When cubic Sr2MnSO6 (space group Fm-3m) is calculated with DFT (PBEsol) (remark: not the ground state; without LO-TO splitting), the ω_max(Γ) is 676 cm^-1.

We ran HSE06+D3 on rhombohedral Sc2SSe2 (space group R-3m) (remark: without LO-TO splitting) and found that its ω_max(Γ) is 320 cm^-1.

When trigonal ordered TiSSe0.5Te0.5 (space group P3m1) (lattice parameters set to Hf2S2SeTe values) is calculated with r2SCAN+D3(BJ) (remark: without LO-TO splitting), the ω_max(Γ) is 306 cm^-1.

When hexagonal YAuO2 (space group P63/mmc) is calculated with LDA+U (remark: without LO-TO splitting), the ω_max(Γ) is 702 cm^-1.

We ran hybrid DFT (HSE06) on monoclinic ordered Ge0.125Si0.875 (space group Cm) (biaxially strained by -0.8% in the (001) plane) (remark: without LO-TO splitting) and found that its ω_max(Γ) is 526 cm^-1.

When cubic perovskite BaSiO3 (space group Pm-3m) is calculated with MACE-MPA-0 (machine-learned potential) (remark: without LO-TO splitting), the ω_max(Γ) is 481 cm^-1.

When MgZn3Se2Te2 (space group P3m1) (at 8 GPa) is calculated with hybrid DFT (HSE06) (remark: without LO-TO splitting), the ω_max(Γ) is 362 cm^-1.

We ran r2SCAN+D3(BJ) on thortveitite-type Y2Si2O7 (remark: without LO-TO splitting) and found that its ω_max(Γ) is 1087 cm^-1.